When C2H8Cl2CoN4S2 (Cc) is calculated with r2SCAN+rVV10, the number of 3d electrons per cobalt atom in filled states is 7.4, the occupied Co 3d band centre relative to the VBM is -2.29 eV, the number of 2p electrons per carbon atom in filled states is 1.9, the occupied C 2p band centre relative to the VBM is -6.79 eV, the number of 2p electrons per nitrogen atom in filled states is 4.1 and the occupied N 2p band centre relative to the VBM is -6.60 eV. When ScPd3In2 (P4/mmm) is calculated with r2SCAN, the number of 3d electrons per scandium atom in filled states is 1.7, the centroid of the occupied Sc 3d PDOS (EF = 0) is -2.51 eV, the number of 4d electrons per palladium atom in filled states is 9.3, the centroid of the occupied Pd 4d PDOS (EF = 0) is -3.39 eV, the number of 5s electrons per indium atom in filled states is 1.1 and the centroid of the occupied In 5s PDOS (EF = 0) is -6.43 eV. When Ba6AsTe2Cl3 (C2/m) is calculated with r2SCAN+rVV10, the number of 5p electrons per barium atom in filled states is 5.9, the centroid of the occupied Ba 5p PDOS (EF = 0) is -14.88 eV, the number of 4s electrons per arsenic atom in filled states is 1.8, the centroid of the occupied As 4s PDOS (EF = 0) is -10.16 eV, the number of 4p electrons per arsenic atom in filled states is 5.0 and the centroid of the occupied As 4p PDOS (EF = 0) is -2.23 eV. When KAgCrO4 (P2_1/m) is calculated with r2SCAN, the number of 2p electrons per oxygen atom in filled states is 4.8 and the occupied O 2p band centre relative to the VBM is -2.89 eV. We ran r2SCAN+rVV10 on Ga2ZrF6 (C2/m) and found that its number of 4s electrons per gallium atom in filled states is 1.6, its occupied Ga 4s band centre relative to the VBM is -2.98 eV, its number of 4p electrons per gallium atom in filled states is 0.7, its occupied Ga 4p band centre relative to the VBM is -4.18 eV, its number of 4d electrons per zirconium atom in filled states is 1.5 and its occupied Zr 4d band centre relative to the VBM is -6.80 eV. We ran r2SCAN on FeNi3Pd (P-1) and found that its number of 3d electrons per iron atom in filled states is 6.6, its centroid of the occupied Fe 3d PDOS (EF = 0) is -3.59 eV, its number of 3d electrons per nickel atom in filled states is 8.8, its centroid of the occupied Ni 3d PDOS (EF = 0) is -2.19 eV, its number of 4d electrons per palladium atom in filled states is 9.3 and its centroid of the occupied Pd 4d PDOS (EF = 0) is -3.65 eV. When CsRbKH3 (P2_1/m) is calculated with r2SCAN+rVV10, the number of 1s electrons per hydrogen atom in filled states is 1.6 and the occupied H 1s band centre relative to the VBM is -0.47 eV. When Rb2CuMnS4 (Fddd) is calculated with r2SCAN+rVV10, the number of 3p electrons per sulfur atom in filled states is 4.8 and the occupied S 3p band centre relative to the VBM is -2.98 eV. When La2MgPd4Ga3 (P-4m2) is calculated with r2SCAN, the number of 4s electrons per gallium atom in filled states is 1.2, the centroid of the occupied Ga 4s PDOS (EF = 0) is -6.60 eV, the number of 4p electrons per gallium atom in filled states is 2.2 and the centroid of the occupied Ga 4p PDOS (EF = 0) is -2.60 eV. We ran r2SCAN+rVV10 on YbBr2 (Pbca) and found that its number of 5d electrons per ytterbium atom in filled states is 1.0, its occupied Yb 5d band centre relative to the VBM is -5.69 eV, its number of 4f electrons per ytterbium atom in filled states is 14, its occupied Yb 4f band centre relative to the VBM is -0.07 eV, its number of 4p electrons per bromine atom in filled states is 5.3 and its occupied Br 4p band centre relative to the VBM is -5.35 eV. When C15H17N3O2S (P-1) is calculated with r2SCAN+rVV10, the number of 2p electrons per nitrogen atom in filled states is 2.9, the occupied N 2p band centre relative to the VBM is -6.95 eV, the number of 3p electrons per sulfur atom in filled states is 4.4 and the occupied S 3p band centre relative to the VBM is -1.56 eV. When Tl2LaCeSe4 (P2/m) is calculated with r2SCAN+rVV10, the number of 5d electrons per cerium atom in filled states is 1.7, the number of 4f electrons per cerium atom in filled states is 1.2, the occupied Ce 4f band centre relative to the VBM is -0.23 eV, the number of 4p electrons per selenium atom in filled states is 4.6 and the occupied Se 4p band centre relative to the VBM is -2.69 eV. When BiAlO3 (Pcca) is calculated with r2SCAN, the number of 2p electrons per oxygen atom in filled states is 5.1 and the occupied O 2p band centre relative to the VBM is -2.82 eV. We ran r2SCAN+U on NaVH3BP2O10 (C2/c) and found that its number of 3p electrons per phosphorus atom in filled states is 1.1, its occupied P 3p band centre relative to the VBM is -6.88 eV, its number of 2p electrons per oxygen atom in filled states is 5.0 and its occupied O 2p band centre relative to the VBM is -4.72 eV. We ran r2SCAN+rVV10 on C9H12ClN (P-1) and found that its number of 2p electrons per carbon atom in filled states is 2.9, its occupied C 2p band centre relative to the VBM is -4.83 eV, its number of 1s electrons per hydrogen atom in filled states is 0.7, its occupied H 1s band centre relative to the VBM is -5.39 eV, its number of 2p electrons per nitrogen atom in filled states is 3.0 and its occupied N 2p band centre relative to the VBM is -6.39 eV. When LiPbPO4 (Pna2_1) is calculated with r2SCAN, the number of 2p electrons per oxygen atom in filled states is 5.1 and the occupied O 2p band centre relative to the VBM is -2.71 eV.